## CrCl3, sheet, in-plane strain: +3%, biaxial
LDA results
net magnetic moment μ: 0.75 Bohr magnetons per atom

## W2NiLi2O8 (P-1, No. 2), -1% isotropic strain within the (010) plane
PBEsol results
net magnetic moment μ: 0.15 Bohr magnetons per atom